HSE06-D3(BJ)//r²SCAN+rVV10 predicts that the etch step (*Si)SiH3 + *Ge-H → *Si-*Ge + SiH4(g) (SiH4 leaving, with a neighbour's H; once the site has reacted with 2 H2) on H-covered Si0.5Ge0.5(100) surface (2×1, 1 H on each dimer atom) (1.22 nm² cell, at the silicon atom that initially has bonds of 1.48, 1.49 and 1.49 Å to hydrogen and 2.35 Å to silicon and loses the 2.35 Å bond) (remark: not checked against measurements; one random arrangement of the alloy; the atom is taken from another neighbour than the equation's) has a reaction energy (to the separated products, at the best site found) of 1.64 eV.